PBE0-D3(BJ)//ωB97X-D3(BJ) run on gas-phase ion-pair formation e⁻ + MoO2(OMe)2 → MoO(OMe)2⁺ + O⁻ + e⁻ (remark: not checked against measurements) finished: 0 K thermochemical limit for the reaction = 12.23 eV
CCSD(T)//ωB97X-D3(BJ) run on gas-phase dissociative ionization e⁻ + NsBu2 → CH3CHNCH(CH3)CH2CH3⁺ + C2H5 + 2 e⁻, parent molecule: di-sec-butylaminyl radical (remark: not checked against measurements) finished: 0 K thermochemical limit for the reaction = 9.27 eV
r²SCAN-D4//ωB97X-D3(BJ) run on dissociative ionization of gaseous GeCl(OH) by electron impact to give GeCl + OH⁺ + 2 e⁻ (remark: not checked against measurements) finished: 0 K thermochemical limit for the reaction = 17.38 eV
CCSD(T)//ωB97X-D3(BJ) run on gas-phase dissociative electron attachment e⁻ + SiMe2(SMe) → SiMe(SMe)⁻ + CH3 (remark: not checked against measurements) finished: 0 K thermochemical limit for the reaction = 1.63 eV
ωB97M-V//ωB97X-D3(BJ) run on gas-phase dissociative ionization e⁻ + WO(NMe2) → WO + NMe2⁺ + 2 e⁻ (remark: not checked against measurements; a ground state's spin is unsure; the ion is taken intact, though it has a lower isomer) finished: 0 K thermochemical limit for the reaction = 12.24 eV
CCSD(T)//ωB97X-D3(BJ) run on the gas-phase dissociative ionization e⁻ + OSiMe3 → Si(O)Me2⁺ + CH3 + 2 e⁻, parent molecule: trimethylsiloxyl radical (remark: not checked against measurements) finished: 0 K thermochemical limit for the reaction = 10.57 eV
B2GP-PLYP-D3(BJ)//ωB97X-D3(BJ) run on gas-phase dissociative ionization e⁻ + Ti(MeCp)F3 → Ti(MeCp)F2 + F⁺ + 2 e⁻ (remark: not checked against measurements) finished: 0 K thermochemical limit for the reaction = 22.80 eV
r²SCAN-D4//ωB97X-D3(BJ) run on gas-phase ion-pair formation e⁻ + AlMe3(SMe2) → AlMe2(SMe2)⁺ + CH3⁻ + e⁻ (remark: not checked against measurements) finished: 0 K thermochemical limit for the reaction = 8.43 eV
PBE0-D3(BJ)//ωB97X-D3(BJ) run on gas-phase dissociative ionization e⁻ + PtMe2 → PtMe⁺ + CH3 + 2 e⁻ (remark: not checked against measurements; lacks the spin-orbit correction) finished: 0 K thermochemical limit for the reaction = 11.78 eV
r²SCAN-D4//ωB97X-D3(BJ) run on gas-phase DEA reaction InFI2 + e⁻ → InI2 + F⁻ (remark: not checked against measurements) finished: 0 K thermochemical limit for the reaction = 1.11 eV
PBE0-D3(BJ)//ωB97X-D3(BJ) run on gas-phase dissociative electron attachment e⁻ + SbH2Me → SbHMe⁻ + H (remark: not checked against measurements) finished: 0 K thermochemical limit for the reaction = 1.69 eV
PBE0-D3(BJ)//ωB97X-D3(BJ) run on gas-phase electron–AlBr3(C2H4) collision process yielding the AlBr2(C2H4)⁺ fragment ion, a neutral Br atom and 2 free electrons (remark: not checked against measurements) finished: 0 K thermochemical limit for the reaction = 10.72 eV
r²SCAN-D4//ωB97X-D3(BJ) run on gas-phase dissociative electron attachment e⁻ + Ru(chd)(CO)2 → Ru(chd)(CO)⁻ + CO, chd: 1,3-cyclohexadiene (remark: not checked against measurements) finished: 0 K thermochemical limit for the reaction = 1.29 eV
CCSD(T)//ωB97X-D3(BJ) run on gas-phase DEA reaction SiHFBrI + e⁻ → SiFBrI + H⁻ (remark: not checked against measurements) finished: 0 K thermochemical limit for the reaction = 3.11 eV
PBE0-D3(BJ)//ωB97X-D3(BJ) run on the gas-phase dissociative ionization e⁻ + Se(NH2)(OiPr) → Se(OiPr) + NH2⁺ + 2 e⁻ (remark: not checked against measurements) finished: 0 K thermochemical limit for the reaction = 13.62 eV
r²SCAN-D4//ωB97X-D3(BJ) run on gas-phase dissociative electron attachment e⁻ + Hdmae → CH2NMe2⁻ + CH2OH, parent molecule: 2-dimethylaminoethanol (remark: not checked against measurements) finished: 0 K thermochemical limit for the reaction = 3.43 eV